tetragonal calcium squarate (I41/amd, #141), V(C)⁰ defect (2-fold site), supercell size: 36 atoms, reference: pure elements | MACE-MPA-0 (machine-learned potential) | formation enthalpy: 0.95 eV
NbMn2 Laves phase, V(Nb)⁰ defect, supercell size: 36 atoms, chemical potential limit: Nb-rich | LDA (remark: doubtful: it includes the strain energy of another functional's geometry) | formation enthalpy: 3.59 eV
tetragonal Ba2GaNbO6 (P4/mmm, #123), V(O)⁰ defect (next to 2 Ga), supercell size: 30 atoms, reference: pure elements | r²SCAN | formation enthalpy: 4.71 eV
monoclinic InGa3Al2As6 (Pm, #6), In(Ga)⁰ defect (site 1 of 3), supercell size: 48 atoms, reference: pure elements | r²SCAN | formation enthalpy: 0.16 eV